First-principles data

1. α-cristobalite SiO$_{2}$(101) surface with 4.9 single silanol groups per nm², band of the bend of OH bonded to Hf and Si (mixed with the bend of OH bonded to Si; motion of the slab's own bonds; 2 modes per cell) at the reacting site after the step Hf-O-H* + SiH3(NiPr2) → Hf-O-SiH3* + HNiPr2 (earlier: HfCl4 binds at O-H and loses Cl as HCl, then H2O replaces the grafted group's Cl with OH, releasing HCl (three times)), cell covering 1.6 square nanometres: rev-vdW-DF2 (remark: such values missed their lab check in r2SCAN+rVV10; the product may have lower forms) intensity-weighted ⟨ν̃_harm⟩ 978 cm-1
2. melt-quenched amorphous InGaZnO$_{4}$ (quench rate 270 K/ps), In atom (bonded to 5 O; 3.91 Å from the defect) at an O vacancy holding one H (charge -1; as H on metal; the missing O was bonded to 1 In, 1 Ga and 1 Zn; nearest metals Zn at 1.5 Å, Ga at 2.0 Å, In at 2.8 Å, In at 3.2 Å and Ga at 3.3 Å): LAK on r²SCAN geometries (remark: such values missed their lab check, which had only other elements; a learned potential made the glass; it may ionize in a larger cell; metals trap two of the electrons, and in HSE06 such forms are almost never as stable as charge +1) ¹¹⁵In C_Q -248 MHz
3. gaseous SiMe2(nPr)⁻, singlet, anion of: dimethyl(propyl)silicon: ωB97X-D3(BJ) zero-point energy correction 4.512 eV
4. SiMe2Cl2 adsorbed on Ru(0001), with a quarter layer of O in hcp hollows (2×2), coverage 0.99 per nm², reacted: split into SiC2H6Cl (on O and Ru) and Cl (on Ru), 1 Si-Cl bond opened: r²SCAN+rVV10 (remark: not checked against measurements; other products may be lower) ΔE$_{ads}$, reactive, from the gas phase (exothermic < 0) -2.26 eV
5. m-zirconium(IV) oxide, C at an interstitial site, charge -1, spin 1/2, about C1 symmetry, nucleus: C with 1 O at 1.40 Å and 3 Zr at 2.19 to 2.47 Å, part of the defect and with the most spin: PBEsol on HSE06 geometries (remark: this charge is never the stable one) isotropic ¹³C hyperfine coupling constant 31.4 MHz, dipolar part of the ¹³C hyperfine interaction, (A∥ − A$_{iso}$)/2 46.5 MHz, Voronoi atomic spin population ρ 0.504 electrons
6. reaction Rh(acac)(CO)2* → Rh(CH3C(O)CHC(CH2)O)(CO)2* + H* on Si-terminated MnP-type RhSi(011) (axes b < a < c), acac: acetylacetonate: r²SCAN+rVV10//rev-vdW-DF2 (remark: this method puts whole depositions too far uphill) surface reaction energy ΔE, each adsorbate in its own cell -0.19 eV
7. C–Ba pair (neutral atoms, isolated), best candidate found for the electronic ground state: scalar-relativistic r²SCAN splitting between the two lowest-energy electron configurations found (R = 0.15 Å) 0.15 eV, splitting between the two lowest-energy electron configurations found (R = 0.2 Å) 0.14 eV, splitting between the two lowest-energy electron configurations found (R = 0.25 Å) 0.15 eV, splitting between the two lowest-energy electron configurations found (R = 0.5 Å) 0.68 eV, splitting between the two lowest-energy electron configurations found (R = 0.7 Å) 0.81 eV, splitting between the two lowest-energy electron configurations found (R = 1.6 Å) 0.98 eV
8. gas-phase dissociation CH2=CMeCOOMe → CH3OC(O)CCH2 + CH3, parent molecule: methyl methacrylate: ωB97M-V//ωB97X-D3(BJ) (remark: not checked against measurements) bond dissociation energy at 0 K 4.36 eV
9. diamond cubic Si [Fd-3m], Au on Si's site next to B on Si's site, charge +1, C3v symmetry, local vibrational mode: the only one, 2-fold degenerate: r2SCAN mode kinetic energy fraction on the defect B 0.75, largest single-atom fractional contribution to the mode kinetic energy among the 3 Si neighbors 2.06 Å away from the B of the defect 0.08, fraction of the mode's kinetic energy on a Si atom 2.06 Å from the defect's B atom (2nd largest fraction among 3 such atoms) 0.08, kinetic energy fraction of the mode localised on the 3rd largest contributor of the 3 Si neighbours at 2.06 Å from the defect B 0.08
10. gas-phase dissociative ionization e⁻ + GaH(OtBu) → Ga(OtBu) + H⁺ + 2 e⁻: PBE0-D3(BJ)//ωB97X-D3(BJ) (remark: not checked against measurements) 0 K thermochemical limit for the reaction 14.69 eV
11. amorphous WO$_{3}$ with an OH density of 4.1 nm⁻², as a model of native W oxide, reaction O-H* + MoCl5 → O-MoCl4* + HCl at a full inhibitor layer of butylphosphonic acid (bound by BuPO3H2 + OH* → PC4H10O3* + H2O; 1.4 per nm²), less one molecule per cell,, 1.46 nm² supercell, gas pressure 10 Pa: transition-state theory on rev-vdW-DF2//r²SCAN+rVV10 (remark: not checked against measurements; one patch of a glass that a learned potential made; with estimated vibrations) log k (base 10, k in s⁻¹) for the surface reaction from the adsorbed state at 400 °C 8.6
12. hexagonal WNiP$_{2}$ [P6$_{3}$/mmc], r2SCAN-relaxed structure: r2SCAN ballistic-limit conductance per cross-sectional area, current crossing the (0001) plane 0.356 ×10¹⁵ S/m², ballistic-limit conductance per cross-sectional area, current crossing the (10$\bar{1}$0) plane 0.346 ×10¹⁵ S/m², ballistic-limit conductance per cross-sectional area, current crossing the (11$\bar{2}$0) plane 0.341 ×10¹⁵ S/m², ballistic-limit conductance per cross-sectional area, current crossing the (10$\bar{1}$1) plane 0.350 ×10¹⁵ S/m²